First-principles data

According to r2SCAN, NdZnAsO (P4/nmm) has an energy of formation of -2.0 eV/atom.
At the r2SCAN level, LiSrAs (Pnma) shows an energy of formation of -1.2 eV/atom.
At the r2SCAN level, Cu<sub>3</sub>Ni<sub>2</sub>Ca (P6/mmm, #191) shows an energy of formation of -0.1 eV/atom.
According to HSE06, sulvanite copper niobium selenide has an energy of formation of -0.7 eV/atom.
According to r²SCAN+D4, AgPS (Pnma) has an energy of formation of -0.2 eV/atom.
According to r2SCAN, RuNbSi (Ima2, #46) has an energy of formation of -0.7 eV/atom.
At the r2SCAN level, YZrPd6 (P4/mmm) shows an energy of formation of -0.9 eV/atom.
According to r²SCAN+U+rVV10, Mn<sub>2</sub>Li<sub>3</sub>Cl<sub>8</sub> (C2/m, #12) has an energy of formation of -1.7 eV/atom.
According to r2SCAN, TcYSi (P4/nmm, #129) has an energy of formation of -0.6 eV/atom.
At the r2SCAN level, NbMg<sub>2</sub>N<sub>3</sub> (C2/m, #12) shows an energy of formation of -1.2 eV/atom.
According to r²SCAN+rVV10, stibnite antimony(III) sulfide (Pnma, #62) has an energy of formation of -0.3 eV/atom. In experiments on it, the formation enthalpy is -36 kcal/mol (298 K).
According to r2SCAN, Al<sub>2</sub>Cu<sub>3</sub>Pd<sub>4</sub> (I4/mmm, #139) has an energy of formation of -0.5 eV/atom.
At the r2SCAN level, Ni<sub>2</sub>Tc (Immm, #71) shows an energy of formation of 0.0 eV/atom.
According to HSE06, Ho3NTe3 (P21/c) has an energy of formation of -1.7 eV/atom.
According to r²SCAN+U, BaMo4(PO4)6 (P1) has an energy of formation of -2.4 eV/atom.
At the HSE06+D3 level, NO<sub>3</sub>Br (bromine mononitrate) (P2<sub>1</sub>2<sub>1</sub>2<sub>1</sub>, #19) shows an energy of formation of -0.1 eV/atom.